Simulation summary

orthorhombic Ca2MgPt2 (Immm, orthorhombic) | r²SCAN | reflectivity at 450 nm 39 % | reflectivity at 550 nm 45 % | reflectivity at 633 nm 54 % | reflectivity at 650 nm 55 %
tetragonal Cs2Hg6S7 (P42nm, tetragonal) | r2SCAN+rVV10 | electron band mass 0.20 m0
tetragonal RbSi (I41/acd, tetragonal) | r2SCAN shifted to the HSE06 gap | RI at 589 nm (polarization ⊥ c) 3.51 | real part of the refractive index for E ∥ c at 589 nm 3.50
monoclinic Rb2KUBr8 (P2/m, monoclinic) | r2SCAN+U | abs(m_spin) on U (SOC) 1.16 μB | total spin moment (SOC included) 0.94 μB per formula unit
monoclinic YNi3P2 (C2/m, monoclinic) | r²SCAN | ratio of absorption cross-section to particle volume for a small sphere suspended in water at wavelengths of 400 to 700 nm 18 μm²/μm³ | ratio of absorption cross-section to particle volume for a small sphere suspended in water at wavelengths of 700 to 1350 nm 6.0 μm²/μm³
monoclinic RbCdBr2F (P21/m, monoclinic) | r2SCAN + spin-orbit coupling | Eg (r2SCAN+SOC) 3.57 eV
orthorhombic CaMgF4 (Cmc21, orthorhombic) | r²SCAN | magnitude of the Mg quadrupole coupling constant 2.75 MHz | highest NQR transition frequency for Mg 0.779 MHz
TlAm2I6 (P-31m) | r2SCAN+rVV10 | Am–I nearest-neighbor distance 3.15 Å | Tl–I nearest-neighbor distance 3.44 Å
cubic Rh2Cm2O7 (Fd-3m, cubic) | r²SCAN | Rh 4d partial density of states at the Fermi level per eV per Rh atom 0.67 | Cm 6d PDOS at EF (states/eV/Cm atom) 0.029 | Cm 5f PDOS at EF (states/eV/Cm atom) 0.21 | O 2p partial density of states at the Fermi level per eV per O atom 0.17
hexagonal MnMoS4 (P-6m2, hexagonal) | r2SCAN+rVV10 | modulus of elasticity in shear 31.3 GPa | modulus of elasticity in tension 76.9 GPa | transverse contraction ratio 0.23 | crystallographic density Dx 4.34 g cm⁻³ | bulk modulus under hydrostatic loading 35.1 GPa | A^U 4.8
orthorhombic ZrNb2Sb (Cmcm, orthorhombic) | r²SCAN | optical dielectric constant (real part, 633 nm) 2.4 | absorptive part ε2 of the complex permittivity for 633 nm light 22
triclinic C15H8ClNO2 (P-1, triclinic) | r2SCAN+rVV10 | average Bader volume of C 9.6 Å3 | average Bader volume of H 6.5 Å3 | average Bader volume of O 15.7 Å3 | average Bader volume of N 10.7 Å3 | average Bader volume of Cl 32.4 Å3
PdAuBi (I4mm) | r²SCAN | ratio of absorption cross-section to particle volume for a small sphere suspended in water at wavelengths of 400 to 700 nm 14 μm²/μm³ | ratio of absorption cross-section to particle volume for a small sphere suspended in water at wavelengths of 700 to 1350 nm 5.5 μm²/μm³
La6Sn2BiSe3 (C2/m) | r2SCAN+rVV10 | La–Se nearest-neighbor distance 3.12 Å | La–Sn nearest-neighbor distance 3.17 Å | La–Bi nearest-neighbor distance 3.24 Å
monoclinic MnWO4 (P21/c, monoclinic) | r2SCAN+U | E above hull 95 meV per atom | crystallographic density Dx 7.19 g cm⁻³ [experimental value: MnWO4 (P2/c): density 7.2 g/cm³]
monoclinic Gd(HF)(BF4)2F (P21/m, monoclinic) | HSE06 | theoretical minimum vertical gap between the valence and conduction bands 9.47 eV
tetragonal BiMnRuO6 (P42nm, tetragonal) | r2SCAN+U | density of states at the Fermi energy including spin-orbit interaction 0.06 per eV per atom
ZrNi4Cu (F-43m) | r²SCAN | average Bader volume of Zr 12.6 Å3 | average Bader volume of Ni 12.1 Å3 | average Bader volume of Cu 13.0 Å3
rhombohedral Li2TlSbBr6 (R-3, rhombohedral) | r2SCAN+rVV10 shifted to the HSE06 gap | static refractive index n(0) 2.11 | electronic contribution to the dielectric constant 4.46 | real part of the complex refractive index at 589 nm 2.26 | long-wavelength birefringence 0.023 | birefringence Δn at 589 nm 0.029 | constringence 9.2
trigonal Sm2O2(CN2) (P-3m1, trigonal) | r²SCAN | me* (∥ ab) 0.71 m0 | electron effective mass along the c axis 1.5 m0
hexagonal LaNiPd (P-6m2, hexagonal) | r²SCAN | Ni–Pd nearest-neighbor distance 2.46 Å | La–Ni nearest-neighbor distance 3.17 Å
orthorhombic SrCaPdCu (Amm2, orthorhombic) | r²SCAN | interband imaginary permittivity ε″ at 0.5 eV 25 | interband imaginary permittivity ε″ at 0.75 eV 20 | interband imaginary permittivity ε″ at 1 eV 23 | interband imaginary permittivity ε″ at 1.25 eV 18 | interband imaginary permittivity ε″ at 1.5 eV 16 | interband imaginary permittivity ε″ at 2 eV 13
triclinic RbCoF4 (P-1, triclinic) | r2SCAN+U | Curie–Weiss temperature -2.2 K
tetragonal CaMg14Hf (P4/mmm, tetragonal) | r²SCAN | unscreened intraband plasma energy 4.14 eV | lowest volume plasmon energy Ep 11.11 eV | quasi-static Q_LSPR (−ε1/ε2) at 633 nm 1.1 | total solar absorptance of an opaque surface 22 % | light transmittance τv of a 10 nm layer 21 % | hyperbolic bandwidth 0.00 eV
cubic HfCu4Sn (F-43m, cubic) | r²SCAN | mean Bader charge on hafnium atoms 1.47 e | mean Bader charge on copper atoms -0.34 e | mean Bader charge on tin atoms -0.11 e
CaCuF5 (C2/c) | r²SCAN | maximum sphere-projected spin moment 1.19 μB | energy of the lowest competing magnetic order relative to the lowest altermagnetic order -1.8 meV per magnetic atom
rhombohedral ordered Cs0.5Li0.5TlBr4 (R32, rhombohedral) | r2SCAN+rVV10 shifted to the HSE06 gap | RI at 589 nm (polarization ⊥ c) 2.17 | real part of the refractive index for E ∥ c at 589 nm 2.05
Ba2RhGa2 (C2/m) | r²SCAN | Rh–Ga nearest-neighbor distance 2.52 Å | Ba–Ga nearest-neighbor distance 3.31 Å
monoclinic SrBe2MnF8 (C2/m, monoclinic) | r2SCAN+U | magnetic moment at the Mn site 4.21 μB
cubic Ca4P6N12S (I-43m, cubic) | r²SCAN | average Bader volume of Ca 13.3 Å3 | average Bader volume of P 3.4 Å3 | average Bader volume of N 17.3 Å3 | average Bader volume of S 44.2 Å3
monoclinic Pd8GaTe2 (C2/m, monoclinic) | r²SCAN | formation energy per atom -0.36 eV atom⁻¹
rhombohedral ZnAl3 (R-3m, rhombohedral) | r²SCAN | stiffness matrix element C11 147 GPa | stiffness matrix element C12 67.2 GPa | stiffness matrix element C13 62.2 GPa | stiffness matrix element C33 149 GPa | stiffness matrix element C44 35.8 GPa | stiffness matrix element C14 3.8 GPa